ωB97X-D3(BJ) predicts that the exit-channel complex of the gas-phase SiCl(CH₃)₃ + Si(OH)(OSiH₃)₃ → Si(OH)(CH₃)₃ + SiCl(OSiH₃)₃ reaction (singlet; second reactant: a molecular model of a lone silanol; surface modeled: silica) has an entropy with respect to the infinitely separated reactants (298 K, 1 bar) of -189.2 J/(mol K) and a sum of Hirshfeld charges on the atoms of the first reactant of 0.08 e.
HSE06 gives Sn(Si)–V(O) in alpha-quartz silicon dioxide (charge +1, spin 1/2, about C1 symmetry, nucleus: O with 1 Si at 1.60 Å and 1 Sn at 1.93 Å, 1.93 Å from the atom with the most spin) (remark: this charge is never the stable one) an isotropic ¹⁷O hyperfine constant A_iso of -63.8 MHz, a ¹⁷O anisotropic HFCC A_aniso (A∥ = A_iso + 2A_aniso) of -11.6 MHz, an eQV_zz/h at the ¹⁷O nucleus of -5.84 MHz, an asymmetry parameter η of 0.34, a Voronoi spin population of the atom of 0.069 electrons and a s-projected spin magnetization within the atom's PAW sphere of 0.008 electrons.
PBEsol predicts that the anatase modification of TiO₂ (-2% biaxially strained (100) film, Imma structure) (remark: not checked against measurements) has a lowest optical phonon frequency at q = 0 (24-atom cell, no non-analytic correction) of 45 cm-1 and a maximum zone-center optical frequency ω_max for the 24-atom cell excluding LO-TO splitting of 833 cm-1.
transition-state theory on r²SCAN+rVV10 predicts that one H2O molecule in amorphous organosilicate dielectric (SiCOH) with a CH₂ bridge fraction of 0.25 (model composition Si₃₂C₁₆O₄₈H₃₂) (bottleneck geometry for a single cell: centre to nearest atom of the empty glass 2.32 Å, ring composition 7 Si and 7 O, shortest guest–glass separation H···O 1.78 Å) (remark: not checked against measurements; the glass is a bond-switching model; uncertain by an order of magnitude or more; a real film may be far more permeable) has a log10 of that cell's dilute-gas permeability in mol/(m s Pa) at 200 °C of -15.1 and a log10 of that cell's dilute-gas permeability in mol/(m s Pa) at 400 °C of -15.2.
PBE0-D3(BJ)//ωB97X-D3(BJ) gives gaseous InO2 (name: indium dioxide) (remark: not checked against measurements; a ground state's spin is unsure) an adiabatic IP of 9.46 eV.
a mean-field microkinetic model on r²SCAN+rVV10//rev-vdW-DF2 (worse than guessing on published processes) gives thermal ALD of RhAl on Al/Rh-terminated RhAl(110) from Rh(C2H4)2Cp, then Al(CH3CH(CH2)CH3)3 (doses: 10 Pa for 2 s then 100 Pa for 10 s, with 5 s purges) (remark: this model missed its lab check; the model has no sink for the precursor's carbon, so any that stays limits growth; the cycles deposit an excess of the co-reactant's metal, with solid C favoured; the co-reactant alone keeps depositing its own metal) a net per-cycle Al growth at 300 °C of 8.4 atoms/nm², a net per-cycle Rh growth at 300 °C of 0.028 atoms/nm², a net per-cycle Al growth at 400 °C of 280 atoms/nm² and a net per-cycle Rh growth at 400 °C of 0.023 atoms/nm².
r²SCAN+rVV10 predicts that the 180° domain wall on the (11-20) plane in wurtzite ZnO (armchair IDB, -2% biaxial strain in the c-plane) (remark: not checked against measurements) has a domain wall energy per unit area of 244.5 mJ/m², a domain-wall migration barrier per unit area of 176.3 mJ/m², a critical electric field for barrier-free rigid-wall translation at 0 K of 21 MV/cm and a polarization difference across the domain wall of 188.6 μC/cm².
r²SCAN ΔSCF on r²SCAN+rVV10 geometries gives a surface O atom (bonded to H and Ga, and to Mo of the adsorbate; 0.1 Å below the adsorbate-free surface's top heavy atom; one of 2 alike) beside the adsorbed product of the step O-H* + MoO2Cl2 → O-MoO2Cl* + HCl on (0001) face of GaN with three quarters of its outermost gallium atoms bound to OH and the remainder to H₂O (θ = 0.95 nm⁻²) (remark: its lab check passed, but had no case like this; the slab has an unscreened polarization field; the surface is metastable, as it has a lower form; the slab's own field lowers the top's lines by roughly 0.2 eV against the substrate's; the product may have lower forms) an O 1s binding energy (referenced to the vacuum level of the adsorbate-free surface, calibrated to one measured line) of 536.41 eV.
r²SCAN+rVV10 predicts that HfCl4 adsorbed on AlN(0001), with NH2 on three in four of the top Al atoms and NH3 on the rest (1.00 nm² cell) (remark: not checked against measurements; the polar slab has an unscreened field) has a molecular adsorption energy, E(surface + molecule) − E(surface) − E(molecule) of -1.70 eV.
PBEsol ΔSCF on r²SCAN+rVV10 geometries predicts that a surface O atom (bonded to Al, and to Mo of the adsorbate; 2.1 Å below the adsorbate-free surface's top heavy atom) beside intact adsorbed MoF6 on a-Al₂O₃ functionalized with OH at 7.2 groups/nm² (θ = 0.90 nm⁻²) (remark: its lab check passed, but had no case like this; one small patch, and a learned potential made the glass; the surface is metastable, as it has a lower form; includes a rearrangement of the slab; at best metastable, as a reacted form is lower; a bond of the surface opens) has an O 1s binding energy (referenced to the vacuum level of the adsorbate-free surface, calibrated to one measured line) of 536.65 eV and an O 1s relative binding energy (substrate line set to zero) of 0.61 eV.
scalar-relativistic ωB97M-V gives a neutral Be atom interacting with a neutral Tc atom in vacuum (head-on approach along the lowest potential curve found, at the stated c.m. energy) (remark: not checked against measurements) a r_min(E = 1 eV) of 1.584 Å, a r_min(E = 3 eV) of 1.448 Å, a r_min(E = 10 eV) of 1.223 Å, a r_min(E = 30 eV) of 0.999 Å, a r_min(E = 100 eV) of 0.757 Å and a r_min(E = 300 eV) of 0.543 Å.
r²SCAN-D4//ωB97X-D3(BJ) gives the gas-phase ion-pair formation e⁻ + WCp(CO)2 → W(CO)2⁺ + Cp⁻ + e⁻ (remark: not checked against measurements; a ground state's spin is unsure) a reaction threshold energy from thermochemistry at 0 K of 10.45 eV.
r²SCAN+rVV10 predicts that one Ar atom in amorphous Si4O5N2 (at one cell's lowest site, centred 2.66 Å from the nearest atom of the undisturbed glass, closest contact Ar to O 2.81 Å, at rest) (remark: a learned potential made the glass) has an Ar Bader charge of 0.00 e, a max. glass-atom displacement of 0.16 Å and a strain energy E_strain of the host glass of 0.05 eV.
scalar-relativistic Hartree-Fock predicts that an isolated pair of neutral Co and Sb atoms (lowest electronic state found, head-on collision, by centre-of-mass energy) (remark: not checked against measurements) has a r_min(E = 3000 eV) of 0.4465 Å.
r²SCAN+rVV10 predicts that a free-standing (111) film of 5 cation layers cut from non-polar orthorhombic (Pbcn) HfO2 (indexed on a 4.9 × 5.7 × 5.2 Å cell, bare) (remark: not checked against measurements) has an average cation Bader charge in cation layer 1 from the surface (averaged over both surfaces) of 2.61 e, an average cation Bader charge in cation layer 2 from the surface (averaged over both surfaces) of 2.67 e and an average cation Bader charge in cation layer 3 from the surface (averaged over both surfaces) of 2.67 e.
DLPNO-CCSD(T)/CBS//B3LYP-D4 plus ωB97M-V/SMD solvation predicts that the Si(NH₂)(OH)₂-NHSiH₃ + H₃O⁺ acid hydrolysis reaction in water (Si–N cleavage, silicon nitride cluster model) (plus 3 explicit H2O, etchant conc. 1 M, proceeding associatively) (remark: this method missed its lab check) has a ΔG_TS4 relative to the sum of the isolated reactants (Si-N scission, T = 25 °C) of -25.5 kJ/mol and a free energy of the product complex with respect to the isolated reactants at 25 °C of -54.4 kJ/mol.
scalar-relativistic MP2 gives an isolated neutral B–B atom pair (pair energy minus the sum of the isolated-atom energies, lowest state found) (remark: not checked against measurements) a pair potential V(r) at r = 0.25 Å of 444.7 eV, a pair potential V(r) at r = 0.3 Å of 297.6 eV, a pair potential V(r) at r = 0.35 Å of 206.4 eV, a pair potential V(r) at r = 0.4 Å of 148.0 eV, a pair potential V(r) at r = 0.45 Å of 109.7 eV and a pair potential V(r) at r = 0.5 Å of 83.71 eV.
TASK predicts that an O vacancy near the interface of amorphous ZrO2 on amorphous Al2O3 (2.0 Å into the amorphous Al2O3 from interface 2, at a site bonded to 3 Al + 1 Zr) (remark: one site in one model; includes a wider rearrangement of the stack; not converged with the cell's size; a lower structure may be missing; the same calculation in HSE06 missed its lab check) has a Hubbard U of the defect level, U_eff, with q = +1 as the middle charge state of -1.06 eV.
HSE06 on r²SCAN geometries predicts that a Ga atom (bonded to 4 O; 3.90 Å from the defect) at interstitial H (charge +1; as a hydroxyl; nearest metals Zn at 2.5 Å, Zn at 2.5 Å, In at 2.7 Å, Zn at 2.7 Å and In at 3.0 Å) in In-Ga-Zn oxide (amorphous, 2:1:3 metal atomic ratio) (remark: such values missed their lab check; a learned potential made the glass) has a quadrupole interaction constant C_Q of the ⁷¹Ga nucleus of -8.3 MHz.
r²SCAN+rVV10 gives Pca2₁ HfO₂ with 6.25% Sn on the cation sites (zero external stress, one Hf₃₀Sn₂O₆₄ SQS supercell, one domain, index 1 for the long axis and 3 for the polar axis, pointing along P relative to fluorite) a clamped-ion piezoelectric coefficient e33 of 0.60 C/m², an e33 − e33^(0), with e33^(0) the clamped-ion term of -2.21 C/m² and a clamped-ion C33 of 453 GPa.
LDA predicts that Yb-doped monoclinic Hf₀.₅Zr₀.₅O₂ (P21/c) with Yb on 12.5% of cation sites and charge-compensating vacancies on 3.12% of O sites (stress-free, Hf₁₄Zr₁₄Yb₄O₆₂ SQS supercell, one configuration) (remark: not checked against measurements) has an ε_∞ (mean) of 4.95.
LC-ωPBE-D3(BJ)/SMD//B3LYP-D4 predicts that F⁻ attack on a GeCl₂(OH)-OGeH₃ cluster representing GeO₂ with Ge–O bond rupture in aqueous medium (plus 3 explicit H2O, etchant conc. 1 M, proceeding associatively) (remark: this method missed its lab check) has an Int3 adduct free energy vs. free reactants (25 °C) of 16.3 kJ/mol, a ΔG_TS4 relative to the sum of the isolated reactants (Ge-O scission, T = 25 °C) of 29.9 kJ/mol and a free energy of the product complex with respect to the isolated reactants at 25 °C of 9.1 kJ/mol.
r²SCAN-D4//ωB97X-D3(BJ) gives gaseous MgCl(OtBu) (name: (tert-butoxo)chloromagnesium) (remark: not checked against measurements) a VIE of 9.12 eV, an adiabatic IP of 8.72 eV, a vertical electron affinity of 0.33 eV, an adiabatic electron affinity (AEA) of 0.89 eV and a vertical detachment energy (VDE) of the anion of 1.74 eV.
HSE06 on r²SCAN geometries gives an O atom (bonded to 3 In; 2.59 Å from the defect) at an O vacancy (charge +2; the missing O was bonded to 2 In and 2 Zn; nearest metals In at 2.0 Å, Zn at 2.3 Å, Zn at 2.3 Å, In at 3.0 Å and Zn at 3.4 Å) in amorphous In-Ga-Zn oxide (In:Ga:Zn = 3:1:1) (remark: such values missed their lab check; a learned potential made the glass; includes a lasting rearrangement of the glass) a C_Q(¹⁷O) of 3.50 MHz.
ωB97M-V//ωB97X-D3(BJ) gives the gas-phase dissociative electron attachment e⁻ + WO2(NEtMe)2 → WO(NEtMe)2 + O⁻ (remark: not checked against measurements) a reaction threshold energy from thermochemistry at 0 K of 5.57 eV.
harmonic transition-state theory on r²SCAN+rVV10//rev-vdW-DF2 predicts that the reaction BC* → B* + C* on Al/Co-terminated CoAl(110) (remark: the same calculation in rev-vdW-DF2 missed its lab check on barriers; the saddle has no imaginary mode on a rigid slab; the slab's lower magnetic state isn't used) has a lg(k_fwd/s⁻¹) at 200 °C of 4.3, a lg(k_fwd/s⁻¹) at 300 °C of 5.8, a lg(k_fwd/s⁻¹) at 400 °C of 6.8 and a 300 °C reverse rate constant per site at unit coverages, log10(k/s⁻¹) of -0.5.
scalar-relativistic LDA predicts that a neutral Be atom interacting with a neutral Y atom in vacuum (head-on approach along the lowest potential curve found, at the stated c.m. energy) (remark: not checked against measurements) has a r_min(E = 1 eV) of 1.850 Å, a r_min(E = 3 eV) of 1.629 Å, a r_min(E = 10 eV) of 1.304 Å, a r_min(E = 30 eV) of 1.047 Å, a r_min(E = 100 eV) of 0.775 Å and a r_min(E = 300 eV) of 0.541 Å.
RPBE predicts that Si solute at the Σ5(001) twist GB in bcc Mo (solute concentration per unit boundary area: 1.01 nm⁻²) (remark: the same calculation in r2SCAN missed its lab check) has a segregation energy at the most stable site, relative to the most stable site in bulk Mo (negative = bound) of -0.87 eV.
LAK on r²SCAN geometries gives an O atom (bonded to 2 In and 1 Ga; 2.53 Å from the defect) at an O vacancy (charge +2; the missing O was bonded to 1 Ga and 2 Zn; nearest metals Zn at 2.0 Å, Zn at 2.0 Å, Ga at 2.6 Å, Ga at 2.9 Å and In at 3.7 Å) in glassy InGaZnO₄ (remark: such values missed their lab check; a learned potential made the glass; includes a lasting rearrangement of the glass) a C_Q(¹⁷O) of 4.15 MHz.
optB88-vdW//r²SCAN+rVV10 gives the reaction O-H* + Ru(EtCp)2 → O-Ru(EtCp)* + EtCpH (Ru(EtCp)2 = bis(ethylcyclopentadienyl)ruthenium) at a full inhibitor layer of aniline (bound by aniline + OH* → C6H6N* + H2O; 3.9 per nm²), less one molecule per cell, on amorphous Ta₂O₅ with 4.7 OH per 100 Å² of surface (slab cell with a surface area of 1.27 nm²) (remark: not checked against measurements; one patch of a glass that a learned potential made; the slab has a lower form) a final-state energy with products adsorbed, relative to reactants at infinite separation of -0.09 eV and a reaction energy between isolated reactants and isolated products of 1.87 eV.
LDA + Kubo-Greenwood on PBEsol geometries predicts that randomly placed Cl atoms on N sites in Mo2N (I41/amd) (3.1 per 100 lattice sites, or 9% of the N sites, atoms at rest, averaged over directions) (remark: not checked against measurements; the perfect host distorts too; even the perfect host changes shape in PBEsol, so it may not keep this structure; not fully relaxed) has an electrical resistivity in the T → 0 limit of 91.6 μΩ-cm and a residual electrical resistivity normalized by defect concentration of 29 μΩ cm per % of sites.
r²SCAN with half a core hole predicts that an O atom (neighbours Zn at 1.89 Å (which has 4 O), Zn at 1.99 Å (5 O), In at 2.15 Å (5 O), In at 2.39 Å (4 O); 3.57 Å from the defect) at an O vacancy (charge 0; the missing O was bonded to 2 In and 1 Ga; nearest metals In at 1.7 Å, In at 1.9 Å, Ga at 2.3 Å, In at 3.3 Å and In at 3.7 Å) in In-Ga-Zn oxide (amorphous, 3:1:2 metal atomic ratio) (1 eV smearing, energy calibration from the experimental ZnO peak position) (remark: not checked against measurements; a learned potential made the glass; it may ionize in a larger cell) has a cross section at the 1st of 4 maxima in the O K-edge NEXAFS spectrum of 1.24 Mb, an O K-edge XANES peak height (absolute cross section, 2nd of 4 peaks) of 0.66 Mb, a peak absorption cross section σ_peak at the oxygen K edge (3rd peak out of 4) of 0.67 Mb and an O K-edge absorption cross section at the 4th of 4 peaks of 0.45 Mb.